Simulation summary

Compound	Space group	Case	Functional	Remark	Result
rutile GeO2	P42/mnm	Os substitutional on Ge, total spin moment of 0 μB in the +2 charge state and 1 μB in the +1 charge state	HISS	a lower electronic state was found; such values missed their lab check	emission FWHM at 0 K for electron capture in charge state +2 0.61 eV
4H-SiC	-	Rh substitutional on Si, 4H polytype, charge 0, spin 1/2, on the hexagonal site of Si, about Cs symmetry, nucleus: C with 3 Si at 1.86 to 1.89 Å and 1 Rh at 1.98 Å, 1.98 Å from the atom with the most spin	r²SCAN on HSE06 geometries	in a test radical the isotropic part was over 25% off the all-electron value	A_iso(¹³C) 3.29 MHz; ¹³C anisotropic hyperfine parameter b (A∥ = a + 2b) 5.78 MHz
Ge(111), with one H on each top Ge atom	-	etch step (*Ge)3GeH + H(g) → (*Ge)2GeH2 + *Ge• (H• breaking the Ge-Ge back bond), 1.25 nm² cell	r²SCAN+rVV10	-	Δμ_z per cell (surface with adsorbed products − initial surface, z pointing out of the surface) -0.03 e Å
wurtzite GaN	-	O substitutional on N adjacent to a N vacancy, charge +1, spin 1/2, about Cs symmetry, nucleus: N with 4 Ga at 1.94 to 1.97 Å, 1.96 Å from the atom with the most spin, mean of 2 alike	PBEsol on HSE06 geometries	-	¹⁴N isotropic hyperfine coupling constant 8.34 MHz; ¹⁴N anisotropic hyperfine constant b (A∥ = a + 2b) 1.09 MHz; e²Qq/h (¹⁴N) 0.67 MHz; N↑ − N↓ in the atom's Voronoi cell 0.023 electrons
amorphous Ga-Zn oxide (Ga:Zn = 5:1)	-	Ga atom (bonded to 4 O; 3.82 Å from the defect) at interstitial H (charge -1; as a hydroxyl; nearest metals Ga at 2.3 Å, Ga at 2.5 Å, Ga at 2.6 Å, Zn at 2.7 Å and Ga at 2.9 Å)	LAK on r²SCAN geometries	such values missed their lab check; a learned potential made the glass; metals trap two of the electrons	C_Q (e²qQ/h) of ⁷¹Ga -11.3 MHz
p(2×2)-O on Ru(0001) at a quarter monolayer in hcp hollows	-	band of the Mo-O stretch of O bonded to Mo (one mode per cell) at the reacting site after the step MoO2Cl2 → MoO2Cl* + Cl*, simulation cell of 1.0 nm²	r²SCAN+rVV10	not checked against measurements; the product may have lower forms	per-cell infrared absorption intensity for light polarized normal to the surface 110 km/mol
hexagonal CdSe	-	Sc substitutional on Cd	r²SCAN+rVV10 with HSE06 band edges + a hydrogenic model with r²SCAN's band mass	spin-orbit coupling matters here, and is left out; less sure for a partly filled d or f shell; this method missed its lab check	transition level ε(1+/0) measured from the VBM 1.57 eV; transition level ε(1+/0) measured down from the CBM 0.02 eV
orthorhombic (Pca2_1) HfO2(001) ferroelectric capacitor with W(110) electrodes at zero bias	-	8 cation planes thick, bcc W strained to fit the film, abrupt single-domain model, polarization counted from cubic fluorite, with 1/2 O added and 1/2 H added for each outermost cation at its top interface, at the bottom electrode	r²SCAN+rVV10	this method missed its lab check; includes any change in the interface's bonding	change in electron Schottky barrier height on polarization reversal (P away from minus toward the electrode) -0.56 eV; screening length λ_eff -0.043 Å
a-InGaZnO4 obtained at a quenching rate of 3 K ps⁻¹	-	O atom (neighbours Ga at 1.83 Å (which has 4 O), Zn at 1.98 Å (4 O), Zn at 2.04 Å (5 O), In at 2.63 Å (6 O)), quenched, defect-free, sample ID 8, 1 eV broadening applied, energy calibrant: measured ZnO peak	r²SCAN with half a core hole	such values missed their lab check; a learned potential made the glass	photon energy at which the O K-edge absorption cross section first reaches 0.25 Mb 532.11 eV; center of gravity of the O K-edge absorption from 528 to 548 eV 538.78 eV; 1st peak energy in O K-XANES (of 2 peaks) 535.4 eV; energy of the 2nd of 2 maxima in the oxygen K-edge X-ray absorption spectrum 538.0 eV
a shorted capacitor of polar (Pca21) HfO2 (001) between Mo(110) electrodes	-	8 cation planes thick, bcc Mo strained to fit the film, abrupt single-domain model, polarization counted from cubic fluorite, with 1/2 O removed and 1/2 N added for each outermost cation at its top interface, polarized away from the top interface	LDA on r²SCAN+rVV10 geometries	not checked against measurements; includes any change in the interface's reconstruction	energy change from the stoichiometric interface (relative to O2 and N2 at 0 K, uncorrected) 2.04 eV per O replaced
cubic Y2O3	Ia-3	interstitial Au, in the lowest form on its migration path	HSE06	a rival form or path lies close; not checked against measurements	ΔV_rel (q = -1, E_F = E_V) 24.5 Å³; defect relaxation volume in charge state -1 at E_F = E_CBM 19.9 Å³
Co	P63/mmc	tensile axis ∥ [10-11], all other σ_ij = 0	PBEsol	-	lateral strain ε_lat parallel to [-12-10] at 8.8% axial extension 3.2 %; lateral strain ε_lat parallel to [-12-10] at 10% axial extension 3.2 %
In-Ga-O in the amorphous phase (In:Ga at. ratio 2:1)	-	O atom (bonded to 2 In and 1 Ga at 1.87 to 2.10 Å) (the lower in coupling of 2 such), quenched, defect-free, sample ID 6	LAK on r²SCAN geometries	such values missed their lab check; a learned potential made the glass	nuclear quadrupole coupling constant C_Q of ¹⁷O 4.22 MHz
the gas-phase ligand exchange Cu(P(CH3)3)(acac) + SiH2Cl2 → Cu(P(CH3)3)Cl + SiH2ClOC(CH3)(CHC(CH3)(O))	-	acac: acetylacetonate	ωB97M-V//ωB97X-D3(BJ)	not checked against measurements	enthalpic barrier at 298 K from infinitely separated reactants along the singlet reaction path 2.8 kJ mol⁻¹
(101) surface of α-cristobalite SiO2 with 4.9 Q³ silanols per nm²	-	reaction O-Si(SiCl3)Cl2* + OH → O-Si(SiCl3)Cl(OH)* + Cl (ligand's substitution by a radical; following O-H* + Si2Cl6 → O-Si(SiCl3)Cl2* + HCl; the grafted Si is bonded to one O of the surface; SiCl3 = trichlorosilyl), simulation cell of area 1.63 nm²	HSE06-D3(BJ)//r²SCAN+rVV10	-	slab ε_LUMO referenced to the vacuum level (after the step, any evolved gas removed) -1.26 eV
Ge-doped AlP (F-43m, 6.25% of Al sites substituted, 1.5×10²¹ cm⁻³)	-	non-SOC calculation, ordered array of neutral impurities, host at its undoped r2SCAN lattice constants	HSE06 on r²SCAN geometries	not checked against measurements; unreliable, as the coarse k-mesh may polarize the carriers falsely	spin magnetic moment per dopant atom 0.93 Bohr magnetons; magnetisation projected onto the Ge atom 0.11 Bohr magnetons; spin moment on the atoms adjacent to Ge 0.13 Bohr magnetons
aminated monoclinic HfO2(001), with 3.8 bridging NH2 and 3.8 bridging OH per nm², then modified (added HF: 0.9 per nm²)	-	recoil ejection of Hf(NH3) from the surface, kick along the outward normal to the group Hf(NH3) as a whole, which has 5 Hf-O and 1 Hf-F bonds to the surface and whose Hf lies 2.72 Å below the highest atom, 1.06 nm² cell at 0 K, one trajectory after a recoil of 19.27 eV, the departing fragment being the kicked atoms with any ligands that hung on them, less any that have broken away	r²SCAN molecular dynamics	may be off, as the trajectory didn't conserve energy well	restoring force acting on the outgoing fragment, t = 130.3 fs 0.83 eV/Å; restoring force acting on the outgoing fragment, t = 161.8 fs 1.15 eV/Å; restoring force acting on the outgoing fragment, t = 196.3 fs 3.28 eV/Å; restoring force acting on the outgoing fragment, t = 241.3 fs 0.39 eV/Å; restoring force acting on the outgoing fragment, t = 292.3 fs -2.27 eV/Å; restoring force acting on the outgoing fragment, t = 347.8 fs 0.81 eV/Å
amorphous ZrSiO4	-	one Kr atom, at one cell's bottleneck, in a ring of 3 Zr, 2 Si and 5 O atoms, centred 2.14 Å from the nearest atom of the undisturbed glass, closest contact Kr to O 2.56 Å	PBE0-D3(BJ) on r²SCAN+rVV10 geometries	not checked against measurements; a learned potential made the glass; bonds of the glass change	percolation barrier for permeation through the glass, measured from the free gas 3.17 eV; E_a for diffusion (highest transition state on the easiest route through the glass vs. the most stable site) 2.63 eV
monoclinic ZrO2(-111) hydroxylated to 4.5 bridged OH groups/nm²	-	surface O atom (bonded to 3 Zr, and to Si of the adsorbate; 0.9 Å below the adsorbate-free surface's top heavy atom) beside the adsorbed product of the step O-H* + SiH2Cl2 → O-SiH2Cl* + HCl, areal coverage of 0.75 per square nanometer	PBEsol ΔSCF on r²SCAN+rVV10 geometries	its lab check passed, but had no case like this; the product may have lower forms	BE(O 1s) relative to E_vac of the surface prior to adsorption (single-line experimental calibration) 535.42 eV; oxygen 1s core-electron binding energy shift (ΔCEBE) from the same level in the substrate 0.59 eV
SiH3Cl/IrSi(011) (b < a < c setting, Si-terminated) with 19.1 Ir/nm² preadsorbed	-	A = 1.57 nm²	r²SCAN+rVV10//rev-vdW-DF2	the same calculation in rev-vdW-DF2 missed its lab check on clean surfaces; it may split as it lands	adsorption energy (negative values indicate binding) -0.76 eV
NiAl	Pm-3m	Be migration by the vacancy mechanism, on Al's site, paired with a vacancy of Al	PBEsol on r²SCAN geometries	the same calculation in r2SCAN missed its lab check; an upper bound	activation energy for diffusion with a frozen-in vacancy concentration 2.02 eV
amorphous Ga-Zn oxide (Ga:Zn = 1:1)	-	O atom (bonded to 2 Ga and 2 Zn; 3.80 Å from the defect) at an O vacancy (charge +2; the missing O was bonded to 1 Ga and 2 Zn; nearest metals Zn at 1.9 Å, Ga at 2.4 Å, Zn at 2.4 Å, Ga at 2.7 Å and Zn at 2.8 Å)	HSE06 on r²SCAN geometries	such values missed their lab check; a learned potential made the glass	nuclear quadrupole coupling constant C_Q of ¹⁷O -1.80 MHz
amorphous In-Ga-Zn-O (In:Ga:Zn = 2:1:3)	-	In atom (bonded to 5 O; to 6 O without the defect; 2.57 Å from the defect) at an O vacancy holding two H (charge 0; as two H on metals; the missing O was bonded to 3 In and 1 Zn; nearest metals In at 2.0 Å, In at 2.1 Å, Zn at 2.5 Å, In at 2.6 Å and Zn at 3.2 Å)	LAK on r²SCAN geometries	such values missed their lab check, which had only other elements; a learned potential made the glass	QCC C_Q for In-115 -254 MHz
bare rutile SnO2(110)	-	etch step CH2F2(g) → CH2F (on 1 O and 1 Sn) + F (on 1 Sn) (CH2F2 breaking its C-F bond), 1.29 nm² cell	HSE06-D3(BJ)//r²SCAN+rVV10	not checked against measurements; sensitive to the slab's thickness	reactant adsorption energy (negative if bound) -0.78 eV; reaction energy from separated reactants to product -2.25 eV